Task: estimate the r2SCAN result for Li₂PbGeSe₂S₂ (No. 5).
Answer: nearest neighbours (Ge–S) 2.22 Å, nearest neighbours (Ge–Se) 2.35 Å, nearest neighbours (Li–S) 2.45 Å and nearest neighbours (Pb–S) 2.92 Å

Q: What does r2SCAN+U give for TlBa2YCu2O7 (P4/mmm)?
A: The nearest neighbours (Cu–O) is 1.93 Å, the nearest neighbours (Tl–O) is 2.07 Å, the nearest neighbours (Y–O) is 2.40 Å and the nearest neighbours (Ba–O) is 2.60 Å.